Calculated properties

compound, space group, case, method, remark, A_iso(¹³C) [MHz], ¹³C anisotropic hyperfine parameter b (A∥ = a + 2b) [MHz], site spin magnetisation (Voronoi-cell integration) [electrons]
C, Fd-3m, "B on C's site next to Mg on C's site, charge +1, spin 1, about C3v symmetry, nucleus: C with 4 C at 1.53 to 1.55 Å, 2.34 Å from the atom with the most spin, mean of 3 alike", PBEsol on HSE06 geometries, -, 9.87, 2.33, 0.034
4H-SiC, P63mc, "Mg on Si's site next to Mg on Si's site, 4H polytype, charge 0, spin 2, on the hexagonal site of Si and the quasi-cubic site of Si, about C1 symmetry, nucleus: C with 2 Si at 1.81 to 1.82 Å and 2 Mg at 2.06 to 2.09 Å, with the most spin", DD-PBE0 on HSE06 geometries, a state with opposed spins is lower; the ground state is unsure, 10.4, 11.5, 0.647